First-principles data

## Ca₃ZnAl₃Ge₂(10-10) slab (space group P-62m, No. 189), 6.0 Å thin film
HISS results
DOS within ~0.2 eV of EF: 0.612 states/eV per atom

## titanium monotelluride (space group P4/nmm, No. 129), neutral Te vacancy defect (Vac_Te), cell size N_atoms = 32
r2SCAN+D3(BJ) results
DOS within ~0.4 eV of EF: 0.713 states/eV per atom